Simulation summary

We ran r2SCAN+rVV10 on a TaB₂(0001) [P6/mmm]/GaN(101̄0) [P6₃mc] stack and found that its shortest distance across is 2.07 Å and its interface dipole is 0.553 eV. When a Hf₅Te₄(110) [I4/m]/SrZn₂P₂(0001) [P3̄m1] stack is calculated with r2SCAN+rVV10, the shortest distance across is 2.70 Å and the interface dipole is -0.505 eV. We ran r2SCAN+rVV10 on Cmcm CaAg(001) on F-43m BAs(110) and found that its shortest distance across is 2.33 Å and its interface dipole is -1.86 eV. When a SrWO₄(001) [I4₁/a]/SrBi₂Ta₂O₉(100) [Cmc2₁] stack is calculated with r2SCAN+rVV10, the shortest distance across is 2.37 Å. We ran r2SCAN+rVV10 on Fm-3m ErAs(100) on Pm-3m BaZrO3(100) and found that its shortest distance across is 2.41 Å and its interface dipole is 1.26 eV. We ran r2SCAN+rVV10 on an Ag(110) [Fm3̄m]/In₂O₃(110) [Ia3̄] stack and found that its shortest distance across is 2.28 Å and its interface dipole is -0.304 eV. We ran r2SCAN+rVV10 on an Al(111) [Fm3̄m]/P₂O₅(100) [Pnma] stack and found that its shortest distance across is 2.94 Å and its interface dipole is 0.138 eV. When a MnF₂(100) [P4₂/mnm]/SiO₂(101̄1) [P3₂21] stack, lattice match 2 is calculated with r2SCAN+rVV10, the shortest distance across is 1.59 Å. We ran r2SCAN+rVV10 on an Al(111) [Fm3̄m]/ZnPdF₆(011̄2) [R3̄] stack and found that its shortest distance across is 1.66 Å and its interface dipole is -3.91 eV. When an In(101) [I4/mmm]/BAs(111)B [F4̄3m] stack is calculated with r2SCAN+rVV10, the shortest distance across is 2.29 Å and the interface dipole is -1.14 eV. We ran r2SCAN+rVV10 on Fd-3m Ti2C(100) on Fm-3m KCl(100) and found that its shortest distance across is 2.70 Å and its interface dipole is 2.00 eV. We ran r2SCAN+rVV10 on a Co₂MnSi(110) [Fm3̄m]/SiGe(110) [F4̄3m] stack and found that its shortest distance across is 2.22 Å and its interface dipole is -0.0143 eV. We ran r2SCAN+rVV10 on P21/c MoO2(010) on P42/mnm TiO2(100) and found that its shortest distance across is 1.79 Å and its interface dipole is 0.551 eV. We ran r2SCAN+rVV10 on a Ni₃Se₂(011̄2) [R32]/BN(110) [F4̄3m] stack and found that its shortest distance across is 3.06 Å and its interface dipole is 0.0217 eV. We ran r2SCAN+rVV10 on a SrSe(100) [Fm3̄m]/SiC(100) [F4̄3m] stack and found that its shortest distance across is 2.01 Å. When a TiAl₃(001) [I4/mmm]/CdO(100) [Fm3̄m] stack is calculated with r2SCAN+rVV10, the shortest distance across is 1.76 Å and the interface dipole is 0.973 eV. We ran r2SCAN+rVV10 on a Co₂FeAl(110) [Fm3̄m]/NaCl(100) [Fm3̄m] stack, lattice match 3 and found that its shortest distance across is 2.70 Å and its interface dipole is 1.17 eV. When a ScGe₂(010) [Cmcm]/ZnS(100) [F4̄3m] stack is calculated with r2SCAN+rVV10, the shortest distance across is 2.65 Å and the interface dipole is -1.04 eV. When an Al(100) [Fm3̄m]/MgTe(101̄0) [P6₃mc] stack, lattice match 3 is calculated with r2SCAN+rVV10, the shortest distance across is 2.76 Å and the interface dipole is -0.436 eV. We ran r2SCAN+rVV10 on a WC(101̄0) [P6̄m2]/BaSnO₃(100) [Pm3̄m] stack and found that its shortest distance across is 2.10 Å and its interface dipole is 1.31 eV. We ran r2SCAN+rVV10 on an Au(111) [Fm3̄m]/BeTe(111)A [F4̄3m] stack, lattice match 4 and found that its shortest distance across is 2.32 Å and its interface dipole is -0.777 eV. We ran r2SCAN+rVV10 on a Mo(100) [Im3̄m]/ZrSiO₄(100) [I4₁/amd] stack, lattice match 2 and found that its shortest distance across is 2.07 Å and its interface dipole is -0.0458 eV. We ran r2SCAN+rVV10 on a Pt(100) [Fm3̄m]/CsF(100) [Fm3̄m] stack and found that its shortest distance across is 2.15 Å and its interface dipole is 2.98 eV. When a TaS₂(0001) [P6₃/mmc]/GaN(0001)B [P6₃mc] stack, lattice match 3 is calculated with r2SCAN+rVV10, the shortest distance across is 2.59 Å and the interface dipole is 0.790 eV. We ran r2SCAN+rVV10 on Pmn21 WTe2(001) on Pa-3 PtAs2(100) and found that its shortest distance across is 3.05 Å and its interface dipole is -0.433 eV. We ran r2SCAN+rVV10 on a TiTe₂(0001) [P3̄m1]/KCl(100) [Fm3̄m] stack and found that its shortest distance across is 3.77 Å and its interface dipole is 0.360 eV. We ran r2SCAN+rVV10 on a Pt(111) [Fm3̄m]/SrCl₂(111) [Fm3̄m] stack and found that its shortest distance across is 2.41 Å and its interface dipole is 0.860 eV. When P63/mmc Ti(0001) on R-3m GaGeTe(0001) is calculated with r2SCAN+rVV10, the shortest distance across is 2.72 Å and the interface dipole is 0.230 eV. When a RuO₂(101) [P4₂/mnm]/GaF₃(112̄0) [R3̄c] stack is calculated with r2SCAN+rVV10, the shortest distance across is 1.92 Å and the interface dipole is -2.70 eV. We ran r2SCAN+rVV10 on a TaSb₂(001) [C2/m]/BaSnO₃(110) [Pm3̄m] stack and found that its shortest distance across is 1.84 Å and its interface dipole is -0.700 eV. When I4/mcm Ta2Ni(101) on Fm-3m CaO(100) is calculated with r2SCAN+rVV10, the shortest distance across is 2.10 Å and the interface dipole is 3.54 eV. When a TiH₂(101) [I4/mmm]/MgSiN₂(010) [Pna2₁] stack is calculated with r2SCAN+rVV10, the shortest distance across is 1.90 Å and the interface dipole is 0.376 eV.